HSE06 + Boltzmann transport with a constant mean free path run on hexagonal Pd₅Sr (P6/mmm), r2SCAN structure (remark: the same calculation in r2SCAN missed its lab check; the mean Hall coefficient's sign depends on the scattering that is assumed) finished: ordinary R_H at 295 K (H ∥ a, low-field limit, negative if electron-like) = 0.392 ×10⁻¹⁰ m³/C, ordinary part of the weak-field Hall coefficient at 295 K for H//c (R_H < 0 if electron-like) = 2.12 ×10⁻¹⁰ m³/C, directional mean of the ordinary Hall coefficient for ω_cτ ≪ 1 at 295 K (R_H < 0 for electrons) = 0.969 ×10⁻¹⁰ m³/C
HSE06 + Boltzmann transport with a constant mean free path run on breithauptite (NiSb) (P6₃/mmc), r2SCAN structure (remark: the same calculation in r2SCAN missed its lab check; the mean Hall coefficient's sign depends on the scattering that is assumed) finished: ordinary R_H at 295 K (H ∥ a, low-field limit, negative if electron-like) = 0.788 ×10⁻¹⁰ m³/C, ordinary part of the weak-field Hall coefficient at 295 K for H//c (R_H < 0 if electron-like) = -0.829 ×10⁻¹⁰ m³/C, directional mean of the ordinary Hall coefficient for ω_cτ ≪ 1 at 295 K (R_H < 0 for electrons) = 0.249 ×10⁻¹⁰ m³/C